First-principles data

We ran ωB97X-D3(BJ) on gaseous Zn(OtBu)2⁻ (doublet, anion of: bis(tert-butoxo)zinc) and found that its distance from the Zn centre to the nearest ligand O atom is 1.907 angstrom, its center-to-ligand d_max(Zn–O) is 1.925 angstrom and its O-Zn-O bond angle is 114 °.
We ran PBE0-D3(BJ) on gaseous Zn(acac)2(PH3) (acac: acetylacetonato) and found that its shortest Zn-O distance, centre to ligand is 1.933 angstrom, its longest Zn-O bond length, centre to ligand is 1.942 angstrom, its Zn-P bond length (central atom to ligand) is 3.987 angstrom, its IAO atomic charge at the Zn centre is 1.53 e and its Bader charge of the central Zn atom is 1.39 e.